First-principles data

We ran r2SCAN+rVV10 on orthorhombic KGaSiSe₄ [I222] and found that its mean surface energy of the equilibrium shape is 0.28 J/m², its share of the equilibrium shape on its main form of face is 34 %, its flatness of the equilibrium shape is 1.09, its elongation of the equilibrium shape is 2.78, its sphericity of the equilibrium shape is 0.78 and its formation energy of a 5 nm particle is -0.817 eV per atom.
We ran r2SCAN+rVV10 on monoclinic ThSb₃N [P2₁/m] and found that its mean surface energy of the equilibrium shape is 0.61 J/m², its share of the equilibrium shape on its main form of face is 30 %, its flatness of the equilibrium shape is 1.37, its elongation of the equilibrium shape is 1.35, its sphericity of the equilibrium shape is 0.86 and its formation energy of a 5 nm particle is -0.675 eV per atom.
We ran r2SCAN+rVV10 on orthorhombic In₂Te₂Se [Imm2] (remark: with most of the surface rearranged) and found that its mean surface energy of the equilibrium shape is 0.43 J/m² and its flatness of the equilibrium shape is 1.11.
We ran r2SCAN+rVV10 on tetragonal Rb₂Sc₅MgIr₈Ge₂ [I4/mmm] and found that its mean surface energy of the equilibrium shape is 0.41 J/m², its share of the equilibrium shape on its main form of face is 84 %, its flatness of the equilibrium shape is 9.6, its elongation of the equilibrium shape is 1 and its sphericity of the equilibrium shape is 0.45.